DFT results

optB88-vdW predicts that Sc2InS4 [I41/amd] has a density of states within about 0.4 eV of the Fermi energy of 0.411 states/eV per atom.